When Nb on Zr's site next to Sr on Zr's site in monoclinic ZrO2 (P21/c) (charge 0, spin 1/2, about C1 symmetry, nucleus: Zr with 7 O at 2.03 to 2.25 Å, 3.12 Å from the atom with the most spin) is calculated with HSE06 hybrid DFT (remark: this charge is never the stable one; the isotropic part lacks core polarization), the ⁹¹Zr dipolar hyperfine term T (A∥ = a_iso + 2T) is 0.19 MHz.
When the complex formed by a lanthanum dopant on a zirconium site and an yttrium dopant on a hafnium site in ordered Hf0.5Zr0.5O2 (Pc) (polar orthorhombic phase, Hf and Zr in alternate (001) planes, charge -1, spin 1/2, about C1 symmetry, nucleus: Zr with 7 O at 2.03 to 2.31 Å, 2.13 Å from the atom with the most spin) is calculated with r2SCAN on HSE06 geometries (remark: this charge is never the stable one; the isotropic part lacks core polarization; in a test radical the isotropic part was over 25% off the all-electron value), the ⁹¹Zr dipolar hyperfine term T (A∥ = a_iso + 2T) is -1.04 MHz.